Simulation summary

Si(111), with one H on each top Si atom, etch step (*Si)3SiI + HI(g) → (*Si)2SiI2 + *SiH (HI breaking the Si-Si back bond), 1.15 nm² cell; r²SCAN+rVV10; length of the newly formed Si–I bond in the product 2.50 Å; length of the newly formed Si–H bond in the product 1.51 Å
InGaZnO4 (amorphous, quench rate = 3 K/ps), Ga atom (bonded to 4 O; 3.35 Å from the defect) at an O vacancy with one H 2.1 Å away (charge -1; as H on metal; the missing O was bonded to 2 In, 1 Ga and 1 Zn; the metals nearest to the vacant site are In at 1.3 Å, In at 2.1 Å, Ga at 2.3 Å, Zn at 2.7 Å and Ga at 3.4 Å); DFT (r2SCAN) (remark: not checked against measurements; a learned potential made the glass; metals trap two of the electrons, and in HSE06 such forms are almost never as stable as charge +1; without the cell's charged background, about 0.2 eV higher per unit of positive charge; with the core hole its sign may differ); initial-state Ga 1s core-level shift (CLS) from the mean Ga binding energy in the defect-free film 0.24 eV; initial-state Ga 1s core-level binding energy shift relative to the same atom in the defect-free structure 0.24 eV
monoclinic (P21/c) HfO2 with Sr on 3.12% of the cation sites and Nb on 6.25% of the cation sites, stress-free, one quasi-random Hf29Nb2SrO64 cell; r²SCAN+rVV10 (remark: not checked against measurements); smallest pseudocubic lattice constant 5.097 Å; intermediate axis length of the pseudocubic unit cell 5.195 Å; longest pseudocubic lattice parameter 5.259 Å
short-circuited TiN(111)/Al0.67Sc0.33N(0001)/TiN(111) capacitor with a wurtzite film and Ti-terminated electrodes, 8 cation planes thick, ordered alloy with zigzag chains of the rarer cation, rock-salt TiN strained to fit the film, single domain, with 1/3 F added for each outermost cation at its top interface, polarized away from the top interface; PBEsol on r²SCAN+rVV10 geometries (remark: not checked against measurements; the electrode is strained by up to 5.6%; an interface reacted; a band edge is near the Fermi level in r2SCAN+rVV10, so carriers may spill into the film); E⊥ in the film (normal to the film plane, negative if opposing P) 8.2 MV/cm
amorphous In-Ga-O with In:Ga = 3:1, O atom (bonded to 2 In and 1 Ga at 1.82 to 2.14 Å), no defects, quench #8; HSE06 on r²SCAN geometries (remark: such values missed their lab check; a learned potential made the glass); nuclear quadrupole coupling constant C_Q of ¹⁷O 5.95 MHz
antipolar Pbca phase of ZrO2 with 6.25% Ce substitution on the cation sublattice, polar-phase (001) in-plane lattice, ε∥ = +2%, this phase in its lowest-energy epitaxial orientation, single quasirandom Zr30Ce2O64 supercell; DFT (r2SCAN) (remark: not checked against measurements); smallest pseudocubic lattice constant 4.991 Å; intermediate axis length of the pseudocubic unit cell 5.200 Å; longest pseudocubic lattice parameter 5.411 Å
NiSi (space group Pnma), As-H pair (As on Si's site and interstitial H), MnP type structure, 96-site supercell, 3.39 Å apart, sharing no host neighbours, H beside 3 Ni and 2 Si; DFT (r2SCAN); change in relaxation volume upon pair formation 0.1 Å3; greatest distance moved by a host atom 0.15 Å; q_Bader(As) -0.12 e; d_min(As-Ni) 2.29 Å; distance of the arsenic atom from its nominal lattice position 0.02 Å; q_Bader(H) -0.28 e
bixbyite indium sesquioxide, Er incorporated on the In sublattice, In site with C2 symmetry, charge state +2, free-carrier scattering neglected, defect concentration 1 × 10²⁰ cm⁻³; r²SCAN + T-matrix and Boltzmann transport (remark: this method missed its lab check on dopants that give free carriers; the defect's scattering is probably a little low); mean defect-induced phonon scattering rate at 0.5 THz 0.089 ns⁻¹; mean defect-induced phonon scattering rate at 1 THz 1.4 ns⁻¹; mean defect-induced phonon scattering rate at 1.5 THz 8.3 ns⁻¹; mean defect-induced phonon scattering rate at 2 THz 35 ns⁻¹; mean defect-induced phonon scattering rate at 3 THz 99 ns⁻¹; mean defect-induced phonon scattering rate at 4 THz 90 ns⁻¹